Calculated properties

formula & symmetry & functional & remark & result \\
\hline
Ag$_{3}$InCu$_{2}$Sn$_{2}$ & Amm2 & HSE06 hybrid DFT & doubtful: it relaxed to a cell whose proportions differ from the given one's by over 8% & DOS within ~0.2 eV of E$_{F}$ 0.230 states/eV per atom \\
HfMo2Si2C5 & R3m & r²SCAN+SOC & doubtful: the average over energy may be far from the value at the Fermi level itself, and can even change the other way & DOS within ~0.2 eV of E$_{F}$ 0.353 states/eV per atom \\
MgAgAsO$_{4}$ & Cmcm & PET-OMat-S (machine-learned potential) & - & G$_{Hill}$ 34.15 GPa; Hill-averaged Young's modulus 91.36 GPa; Poisson's ratio (Hill) 0.338; v$_{L}$ (polycrystal) 5.220 km/s; polycrystalline shear wave velocity 2.585 km/s; Debye characteristic temperature from elastic data 371.4 K \\
InPO4 & I-4 & r2SCAN meta-GGA & - & relative energy vs. the I41/amd polymorph 83.25 meV atom⁻¹ \\